{"compound": "zincblende CdTe", "system": "Cd-site Ta, N↑ − N↓ equivalent to 1 μB at q = +2 and 2 μB at q = +1", "method": "DD-r2SCAN + one-dimensional multiphonon theory with HSE06 coupling", "remark": "other routes probably dominate; such values missed their lab check badly, and real capture can be far faster", "direct non-radiative multiphonon capture cross-section for holes at 300 K, defect initially in charge state +1 [cm²]": 8.8e-23}
{"compound": "amorphous In-Ga-Zn oxide (In:Ga:Zn = 1:4:1)", "system": "Ga atom (bonded to 4 O; 2.66 Å from the defect) at an O vacancy holding two H (charge +2; as one H on metal and a hydroxyl; the missing O was bonded to 1 In, 1 Ga and 1 Zn; nearest metals Ga at 2.1 Å, Zn at 2.2 Å, In at 2.7 Å, Ga at 2.8 Å and Zn at 3.1 Å)", "method": "LAK on r2SCAN geometries", "remark": "such values missed their lab check; a learned potential made the glass", "NQCC C_Q for Ga-71 [MHz]": 26.6}